Simulation summary

[RPBE ΔSCF on r2SCAN+rVV10 geometries] bare TiN (100) substrate, surface Ti atom (bonded to 5 N, and to C of the adsorbate; level with the adsorbate-free surface's top heavy atom; one of 2 alike) beside reacted NiCp2 (split into C5H5Ni (on N) and C5H5 (on Ti)), at a coverage of 0.86/nm² (remark: its lab check passed, but had no case like this; other products may be lower): core-level Ti 2p3/2 binding-energy shift (relative to the substrate's own line) = 0.17 eV
[harmonic transition-state theory on rev-vdW-DF2] CHC(CH)O(ads) → CHCO(ads) + CH(ads) on mixed-terminated (Al/Ru) RuAl(110) (remark: this method missed its lab check on barriers): log10 of the forward rate constant in s⁻¹ (200 °C) = 9.3, log10 of the forward rate constant in s⁻¹ (300 °C) = 10.1, log10 of the forward rate constant in s⁻¹ (400 °C) = 10.6, log10 of the backward rate constant in s⁻¹ (300 °C, per site at unit coverages) = 3.8
[HSE06 on r2SCAN geometries] a-InZnO (In:Zn = 1:5), In atom (bonded to 6 O; to 5 O without the defect; 2.88 Å from the defect) at an O vacancy (charge +2; the missing O was bonded to 4 Zn; nearest metals Zn at 2.2 Å, Zn at 2.2 Å, Zn at 2.3 Å, Zn at 2.6 Å and In at 2.9 Å) (remark: such values missed their lab check, which had only other elements; a learned potential made the glass): quadrupole coupling C_Q of ¹¹⁵In = -290 MHz
[DD-r2SCAN] c-silicon, complex of a boron substitutional and an iron interstitial defect, net spin moment: 4 μB for charge +1, 3 μB for charge 0 (remark: such values missed their lab check): vertical emission energy if radiative (electron capture at charge +1) = 1.03 eV, vertical photoionization energy (hole release from charge +1) = 0.12 eV
[PBEsol ΔSCF on r2SCAN+rVV10 geometries] clean β-Si3N4(0001) surface, F atom (bonded to Si of the surface; one of 2 alike) of reacted CHF3 (split into CHF (on N) and 2 × F (on Si)), at a coverage of 0.67/nm² (remark: its lab check passed, but had no case like this; the surface is metastable, as it has a lower form; other products may be lower): core-level F 1s binding energy (from the vacuum level of the adsorbate-free surface, calibrated to one measured line) = 691.37 eV
[DFT-PBEsol] perovskite (BaTiO3)_8 containing 2 Ba-site Nd and 2 Ti-site Al, SG Cm, 1 SQS cell, unstressed (remark: not checked against measurements): lowest zone-center optical phonon (40-atom cell, no LO-TO splitting) = 52 cm-1, highest zone-center optical phonon (40-atom cell, no LO-TO splitting) = 799 cm-1
[rev-vdW-DF2] SiH2I2 adsorbed on Si-terminated MnP-type RhSi(011) (axes b < a < c) precovered with 4.4 PF3 per nm², surface cell area 1.58 nm²: I-Si bond length within the adsorbate = 2.45 Å, Si-H bond length within the adsorbate = 1.49 Å
[DD-PBE0 on HSE06 geometries] anatase TiO2 (space group I41/amd), Mn on Ti's site, charge -2, spin 5/2, about D2d symmetry, nucleus: Mn with 6 O at 2.05 to 2.19 Å, part of the defect and with the most spin (remark: transition-metal guests' couplings missed their lab check; the orbital term is left out, and may be large): isotropic ⁵⁵Mn hyperfine coupling a = -151 MHz, axial ⁵⁵Mn hyperfine coupling b (A∥ = a + 2b) = 0.89 MHz
[r2SCAN+rVV10//rev-vdW-DF2] Al(CH3)3 adsorbed on (110)-oriented, Al/Ir-terminated IrAl after prior adsorption of 7.8 Cl atoms per nm², surface cell area 1.02 nm² (remark: the same calculation in rev-vdW-DF2 missed its lab check on clean surfaces; the layer rearranges into a higher form than its reference, and a lower one may exist; it may split as it lands): adsorption energy (negative if bound) = -1.13 eV
[PBEsol ΔSCF on r2SCAN geometries] β-gallia (space group C2/m), complex of lithium incorporated on the gallium sublattice and a hydrogen interstitial defect, charge -1, on the Ga site with 4 O at 1.84 to 1.87 Å, atom: Li with 4 O at 1.82 to 2.05 Å, part of the defect (remark: such values missed their lab check, which had only other elements): core-level Li 1s binding-energy shift (relative to Li on Ga's site at charge -2) = -0.08 eV
[HSE06 on r2SCAN geometries] amorphous indium gallium zinc oxide with an atomic ratio of In:Ga:Zn = 3:1:1, Ga atom (bonded to 4 O; to 6 O without the defect; 2.65 Å from the defect) at interstitial H (charge -1; as a hydroxyl; nearest metals Ga at 2.5 Å, In at 2.6 Å, In at 2.6 Å, Ga at 2.6 Å and In at 3.1 Å) (remark: such values missed their lab check; a learned potential made the glass; metals trap two of the electrons, and in HSE06 such forms are almost never as stable as charge +1): quadrupole coupling C_Q of ⁷¹Ga = -8.6 MHz
[DFT (r2SCAN)] Hf0.5Zr0.5O2 in the monoclinic P21/c phase, Y substituting on 6.25% of cation sites and Cl on 3.12% of anion sites, zero pressure, one Hf15Zr15Y2O62Cl2 SQS: mean static permittivity (at fixed strain) = 19.3, lowest principal static permittivity (at fixed strain) = 16.3, middle principal static permittivity (at fixed strain) = 20.4, highest principal static permittivity (at fixed strain) = 21.3
[DFT (r2SCAN)] amorphous indium gallium zinc oxide with an atomic ratio of In:Ga:Zn = 2:3:1, 10 non-hydroxyl O atoms (those within 4 Å of the defect) at interstitial H (charge -1; as a hydroxyl; nearest metals Zn at 2.3 Å, Zn at 2.4 Å, Ga at 2.5 Å, Ga at 2.6 Å and Zn at 2.7 Å) (remark: not checked against measurements; a learned potential made the glass; metals trap two of the electrons, and in HSE06 such forms are almost never as stable as charge +1; without the cell's charged background, about 0.2 eV higher per unit of positive charge): mean initial-state O 1s binding-energy shift (relative to the same atoms without the defect) = -0.07 eV
[ωB97X-D3(BJ)] reactant complex of the gas-phase ligand exchange TiHCpCl2 + BH3 → TiH2CpCl + BH2Cl, spin multiplicity 1: Ti-Cl distance (bond that the reaction breaks) = 2.24 Å, Ti-Cl Mayer bond order (bond that the reaction breaks) = 1.14, B-H distance (bond that the reaction breaks) = 1.26 Å, B-H Mayer bond order (bond that the reaction breaks) = 0.63, Ti-H distance (bond that the reaction forms) = 1.91 Å, Ti-H Mayer bond order (bond that the reaction forms) = 0.32
[r2SCAN on r2SCAN+rVV10 geometries] α-Al2O3 with a hydroxylated (1-102) facet carrying terminal OH at 4.1 nm⁻² and bridged OH at 4.1 nm⁻², surface Al atom (bonded to 5 O, and to O of the adsorbate; 1.7 Å below the adsorbate-free surface's top heavy atom) beside intact adsorbed acetic acid, at a coverage of 0.82/nm² (remark: a bond of the surface opens): Bader charge of Al (ground state) = 2.51 e, Bader charge of Al (with the core hole, counting its charge) = 2.96 e
[BEEF-vdW on rev-vdW-DF2 geometries] unmodified palladium (111), ordered monolayer of the phosphonic acid C10H6F17O3P (R-PO(OH)2 → RPO3H* + ½ H2, R = 1H,1H,2H,2H-perfluorodecyl), 3.81 × 10¹⁴ molecules/cm², 1 per cell (remark: not checked against measurements; r2SCAN+rVV10's magnetism here may be an artefact): reaction energy per molecule (from the uncoated surface and the gas, negative if favourable) = -1.15 eV, work function of the uncoated surface = 5.46 eV